Simulation summary

We ran HSE06 hybrid DFT on Al on In's site next to Al on In's site in bixbyite In2O3 (Ia-3) (charge +1, spin 1/2, on the In site with 6 O at a mean 2.18 Å and the In site with 6 O at a mean 2.19 Å, about C1 symmetry, nucleus: In with 6 O at 2.11 to 2.34 Å, 2.34 Å from the atom with the most spin) (remark: the isotropic part lacks core polarization) and found that its isotropic part of the ¹¹⁵In hyperfine interaction is -57.8 MHz and its axial component of the ¹¹⁵In hyperfine tensor, (A∥ − a$_{iso}$)/2 is -0.53 MHz. We ran r2SCAN on HSE06 geometries on Mg$_\text{In}$–v$_\text{P}$ in zinc-blende InP (charge +1, spin 1/2, about C3v symmetry, nucleus: In with 4 P at 2.55 to 2.59 Å, 4.02 Å from the atom with the most spin, mean of 6 alike) (remark: this charge is never the stable one; the isotropic part lacks core polarization; in a test radical the isotropic part was over 25% off the all-electron value) and found that its isotropic part of the ¹¹⁵In hyperfine interaction is 40.6 MHz and its axial component of the ¹¹⁵In hyperfine tensor, (A∥ − a$_{iso}$)/2 is 2.66 MHz. We ran DD-PBE0 on HSE06 geometries on In$_\text{Sn}$–Sb$_\text{Sn}$ in rutile SnO$_{2}$ (charge +1, spin 1/2, about Cs symmetry, nucleus: In with 6 O at 2.10 to 2.28 Å, part of the defect, 2.28 Å from the atom with the most spin) (remark: the isotropic part lacks core polarization) and found that its isotropic part of the ¹¹⁵In hyperfine interaction is -45.2 MHz and its axial component of the ¹¹⁵In hyperfine tensor, (A∥ − a$_{iso}$)/2 is -1.78 MHz. When N$_\text{O}$–N$_\text{O}$ in InGaZnO$_{4}$ (P2/m) (Ga and Zn ordered in rows, charge -1, spin 1/2, on the O site with 2 Ga and 2 Zn at a mean 2.03 Å and the O site with 2 Ga and 2 Zn at a mean 2.03 Å, about C1 symmetry, nucleus: In with 6 O at 2.15 to 2.22 Å, 3.23 Å from the atom with the most spin) is calculated with r2SCAN on HSE06 geometries (remark: the isotropic part lacks core polarization), the isotropic part of the ¹¹⁵In hyperfine interaction is -25.9 MHz and the axial component of the ¹¹⁵In hyperfine tensor, (A∥ − a$_{iso}$)/2 is -0.35 MHz.